First-principles data

Task: estimate the r2SCAN meta-GGA result for an AuKC2(110) slab (P4/mmm) (d_slab = 9.0 Å).
Answer: calculated minimum direct band gap 2.119 eV

Q: What does HSE06 hybrid DFT give for an ordered Cd0.6Zn0.4S0.2Se0.8(11-20) slab (R3m) (d_slab = 4.1 Å)?
A: The calculated minimum direct band gap is 3.005 eV.

Q: What does HSE06 hybrid DFT give for ordered Cd0.6Hg0.4S0.8Te0.2 (Imm2)?
A: The calculated minimum direct band gap is 0.714 eV.

Q: What does HSE06 hybrid DFT give for a PtNa2S2(010) slab (Immm) (d_slab = 16.5 Å)?
A: The calculated minimum direct band gap is 1.658 eV.

Q: What does r2SCAN meta-GGA give for the (010) surface of Rb2CuTaSe4 (Fddd) (13.8 Å film)?
A: The calculated minimum direct band gap is 1.811 eV.

Task: estimate the r2SCAN meta-GGA result for a Sn2Pb3Se4Te(11-20) slab (R3m) (d_slab = 6.5 Å).
Answer: calculated minimum direct band gap 0.707 eV

Q: What does HSE06 hybrid DFT give for a film, in (001) orientation, of Pb3S2Br2 (≈8-Å-thick layer, indices in the ordered crystal's lattice basis)?
A: The calculated minimum direct band gap is 2.384 eV.

Q: What does HSE06 hybrid DFT give for SnSrS3 (R-3)?
A: The calculated minimum direct band gap is 2.837 eV.